crystal  symmetry  case  theory  remark  result
α-cristobalite SiO2(101) with 4.9 single silanols per nm²  -  band of the rock of CH3 bonded to C (mixed with the rock of CH2 bonded to C and O; the highest in wavenumber of 3 such; 3 modes per cell) at the reacting site after the step O-H* + Hf(OEt)4 → O-Hf(OEt)3* + EtOH, 1.6 nm² cell  r²SCAN+rVV10  such values missed their lab check in r2SCAN+rVV10; the product may have lower forms  intensity-weighted mean harmonic frequency 1174 1/cm; ω_harm (D in place of H) 966 1/cm
a-InGaZnO4 (6.9 OH/nm²)  -  band of the bend of OH bonded to Ga and In (the 2nd highest in wavenumber of 3 such; one mode per cell) at the reacting site before the step O-H* + O-AlMe2* → (O)2AlMe* + CH4 (earlier: AlMe3 monomer binds at O-H and loses Me as CH4), 1.2 nm² cell  r²SCAN+rVV10  such values missed their lab check in r2SCAN+rVV10; one small patch, and a learned potential made the glass; noisy force constants  wave number (harmonic) 822 1/cm; ω_harm (D in place of H) 656 1/cm
diamond cubic Si  Fd-3m  F in an interstitial position complexed with S at a substitutional site (F(i)–S(Si)), charge 0, C1 but nearly Cs symmetry, local vibrational mode: the only one, mainly a stretch of Si-F  PBEsol at r²SCAN's lattice  -  vibrational wavenumber in the harmonic approximation using a cell with 64 sites and a single k point 749 1/cm
a-Si3N4 surface model with NH2 and NH terminations (areal densities of 4.3 and 4.3 nm⁻², respectively)  -  band of the bend of NH bonded to two Si (the lower in wavenumber of 2 such; one mode per cell) at the reacting site before the step N-H* + Hf(NMe2)4 → N-Hf(NMe2)3* + HNMe2, 1.2 nm² cell  rev-vdW-DF2  such values missed their lab check in r2SCAN+rVV10; one small patch, and a learned potential made the glass  wave number (harmonic) 1050 1/cm
baddeleyite-type HfO2  -  Sn incorporated on the Hf sublattice complexed with S incorporated on the O sublattice (Sn(Hf)–S(O)), charge +4, at a 3-fold site of O, C1 symmetry, local vibrational mode: the 2nd highest of 2, mainly a stretch of O-S  RPBE at r²SCAN's lattice  its lab check passed, but had no case like this  wave number within the harmonic approximation 837 1/cm
wurtzite GaN  P63mc  B incorporated on the Ga sublattice complexed with B incorporated on the Ga sublattice (B(Ga)–B(Ga)), charge +1, C1 symmetry, local vibrational mode: the 3rd highest of 13 found about its light atoms, mostly of atoms other than the defect's B and B  RPBE at r²SCAN's lattice  further local modes may be missing  wave number within the harmonic approximation 811 1/cm
p(2×2)-O on Ru(0001) at a quarter monolayer in hcp hollows  -  band of the symmetric C-H stretch of CH3 bonded to Pt (2 modes per cell) at the reacting site after the step Pt(MeCp)Me3 → Pt(MeCp)Me2* + Me*, 1.0 nm² cell  rev-vdW-DF2  such values missed their lab check in r2SCAN+rVV10; the product may have lower forms  intensity-weighted mean harmonic frequency 2927 1/cm
a-Al2O3 (7.2 OH/nm²)  -  band of the O-H stretch of hydrogen-bonded OH bonded to two Al (the lower in wavenumber of 2 such; one mode per cell), 1.1 nm² cell  r²SCAN+rVV10  such values missed their lab check in r2SCAN+rVV10; one small patch, and a learned potential made the glass  wave number (harmonic) 3428 1/cm; ω_harm (D in place of H) 2499 1/cm